First-principles data

compound; symmetry; theory; result
Cl6NaNiRh; No. 163; r2SCAN+U; "electron DOS mass m_de 16 mₑ; conduction band effective density of states N_c at 300 K 1.6e+21 per cm³; energy separation to the next conduction band of the same spin 0.00 eV; energy of the opposite-spin conduction band minimum above the CBM 0.01 eV; hole mass 4.9 mₑ; density of states effective mass of holes 9.2 mₑ"
B2K2O6Th; No. 166; r2SCAN meta-GGA; "shortest B–O bond length 1.38 Å; shortest Th–O bond length 2.30 Å; shortest K–O bond length 2.91 Å"
BaF6Hg; No. 166; r2SCAN meta-GGA; "electron effective mass in the ab plane 10 mₑ; electron effective mass m_e* along the c direction 16 mₑ"
Zr6CoZn2; P-62m; r2SCAN meta-GGA; "hyperbolic bandwidth 0.00 eV; average interband dielectric loss factor ε″ over the 800–2500 nm band 43"
Si6TiW2; No. 21; r2SCAN meta-GGA; "Ti 3d PDOS per atom integrated over occupied states 3.3; centroid of the occupied Ti 3d PDOS (E_F = 0) -2.38 eV; W 5d PDOS per atom integrated over occupied states 5.4; centroid of the occupied W 5d PDOS (E_F = 0) -3.50 eV; Si 3p PDOS per atom integrated over occupied states 2.7; centroid of the occupied Si 3p PDOS (E_F = 0) -5.09 eV"
Cs3NbTe2S2; Fmm2; HSE06 hybrid DFT; calculated band gap 2.43 eV
Au3CaLa; No. 63; r2SCAN meta-GGA; "optical absorption per unit volume of a small spherical particle in water between 400 and 700 nm 33 μm²/μm³; optical absorption per unit volume of a small spherical particle in water between 700 and 1350 nm 6.2 μm²/μm³"
Cu2SSeTeZr; No. 12; r2SCAN meta-GGA; "Cu 3d PDOS per atom integrated over occupied states 9.7; centroid of the occupied Cu 3d PDOS (E_F = 0) -3.00 eV; Zr 4d PDOS per atom integrated over occupied states 2.8; centroid of the occupied Zr 4d PDOS (E_F = 0) -3.56 eV; Te 5s PDOS per atom integrated over occupied states 1.8; centroid of the occupied Te 5s PDOS (E_F = 0) -11.52 eV"
TaPd2Te3; P21/m; r2SCAN+rVV10; average interband dielectric loss factor ε″ over the 800–2500 nm band 14
Bi2CaRh2; No. 11; r2SCAN meta-GGA; DOS at E_F 0.60 per eV per atom
BaMgSe2; No. 62; r2SCAN+rVV10 shifted to the HSE06 gap; "calculated absorption onset relative to the band gap 0.87 eV; direct-transition absorption onset at α = 10 × 10⁴ cm⁻¹ 3.94 eV; 589 nm absorption coefficient due to k-conserving transitions 0.00 per μm; photovoltaic efficiency limit of a 0.5 μm film from direct optical transitions 2.9 %"
CaF6GaRb; No. 74; r2SCAN meta-GGA; "effective mass of electrons along the crystallographic a axis 0.55 mₑ; electron effective mass m_e* along the c direction 0.57 mₑ; electron effective mass along b 0.61 mₑ"